K2ThS3 in C2/m by r2SCAN+rVV10 → volume 29 Å³ per atom
rhombohedral NaBaH3 in R-3c, no. 167 by GGA-PBE → formation enthalpy -0.4 eV atom⁻¹
tetragonal ThRhP in I41md, no. 109 by r²SCAN → crystal density 10.20 g/cc, formation energy with respect to competing phases 9 meV/atom, cohesive energy 6.36 eV atom⁻¹, density of states at the Fermi level 0.55 per eV per atom
monoclinic Cs3Cu4Se4 in C2/m, no. 12 by GGA-PBE → volume 29 Å³ per atom